Calculated properties

Calculations on AuZr$_{5}$Sb$_{3}$ (space group P6$_{3}$/mcm) with r2SCAN yield a crystallographic density D$_{x}$ of 8.72 g/cm^3, an energy above the convex hull of competing phases of -34 meV/atom, a cohesive energy per atom of 5.22 eV atom⁻¹ and a density of states at the Fermi energy of 0.40 per eV per atom.
With r2SCAN, we obtain for LuCaNaF$_{6}$ (space group P3) a crystallographic density D$_{x}$ of 5.49 g/cm^3, an energy above the convex hull of competing phases of -6 meV/atom and a cohesive energy per atom of 5.47 eV atom⁻¹.
Calculations on CdSiN$_{2}$ (space group Pna2$_{1}$) with r2SCAN yield a crystallographic density D$_{x}$ of 5.91 g/cm^3, an energy above the convex hull of competing phases of 17 meV/atom and a cohesive energy per atom of 4.55 eV atom⁻¹.
Calculations on Hf3CAs (space group Cmcm) with r2SCAN yield a crystallographic density D$_{x}$ of 12.55 g/cm^3, an energy above the convex hull of competing phases of -33 meV/atom, a cohesive energy per atom of 6.99 eV atom⁻¹ and a density of states at the Fermi energy of 0.36 per eV per atom.
With r2SCAN, we obtain for CdKAsO$_{4}$ (space group R$\bar{3}$) a crystallographic density D$_{x}$ of 4.04 g/cm^3, an energy above the convex hull of competing phases of -25 meV/atom and a cohesive energy per atom of 3.91 eV atom⁻¹.
Calculations on CuMg$_{2}$ (space group Fddd) with r2SCAN yield a crystallographic density D$_{x}$ of 3.50 g/cm^3, an energy above the convex hull of competing phases of -32 meV/atom, a cohesive energy per atom of 2.53 eV atom⁻¹ and a density of states at the Fermi energy of 0.28 per eV per atom.
Calculations on Cu$_{3}$Rh (space group I4/mmm) with r2SCAN yield a crystallographic density D$_{x}$ of 10.03 g/cm^3, an energy above the convex hull of competing phases of 39 meV/atom, a cohesive energy per atom of 4.24 eV atom⁻¹ and a density of states at the Fermi energy of 0.50 per eV per atom.
With r2SCAN, we obtain for Mg$_{4}$La$_{3}$Si$_{4}$ (space group Immm) a crystallographic density D$_{x}$ of 4.01 g/cm^3, an energy above the convex hull of competing phases of 41 meV/atom, a cohesive energy per atom of 3.92 eV atom⁻¹ and a density of states at the Fermi energy of 0.47 per eV per atom.
With r²SCAN+rVV10, we obtain for cubic In$_{2}$O$_{3}$ a crystallographic density D$_{x}$ of 7.10 g/cm^3, an energy above the convex hull of competing phases of -530 meV/atom and a cohesive energy per atom of 4.68 eV atom⁻¹. In the lab, it shows a density of 7.179 g/cm³ (D5_3) and a cohesive energy of 4.46 eV per atom (heats of formation).
Calculations on Al$_{2}$CuRu (space group P4/mmm) with r2SCAN yield a crystallographic density D$_{x}$ of 6.97 g/cm^3, a cohesive energy per atom of 4.90 eV atom⁻¹ and a density of states at the Fermi energy of 0.349 per eV per atom.
Calculations on Zr2MnIr3 (space group R-3m) with r2SCAN yield a crystallographic density D$_{x}$ of 13.67 g/cm^3, an energy above the convex hull of competing phases of 45 meV/atom, a cohesive energy per atom of 6.78 eV atom⁻¹ and a density of states at the Fermi energy of 0.82 per eV per atom.
Calculations on NiW23N48 (space group C2) with r2SCAN yield a crystallographic density D$_{x}$ of 5.59 g/cm^3, an energy above the convex hull of competing phases of 263 meV/atom and a cohesive energy per atom of 5.99 eV atom⁻¹.
With r²SCAN+rVV10, we obtain for Ge$_{2}$Te$_{2}$Se (space group Cmc2$_{1}$) a crystallographic density D$_{x}$ of 6.09 g/cm^3, an energy above the convex hull of competing phases of 79 meV/atom, a cohesive energy per atom of 3.22 eV atom⁻¹ and a density of states at the Fermi energy of 0.45 per eV per atom.
Calculations on beta-CrAsO$_{4}$ with r²SCAN+U yield a crystallographic density D$_{x}$ of 4.70 g/cm^3 and an energy above the convex hull of competing phases of 19 meV/atom.
Calculations on ordered Cd$_{0.2}$Zn$_{0.8}$Se (space group I$\bar{4}$m2) with r2SCAN yield a crystallographic density D$_{x}$ of 5.35 g/cm^3, an energy above the convex hull of competing phases of 9 meV/atom and a cohesive energy per atom of 2.78 eV atom⁻¹.
Calculations on MoGeAs (space group C2/m) with r2SCAN yield a crystallographic density D$_{x}$ of 7.98 g/cm^3, an energy above the convex hull of competing phases of 55 meV/atom, a cohesive energy per atom of 4.28 eV atom⁻¹ and a density of states at the Fermi energy of 0.11 per eV per atom.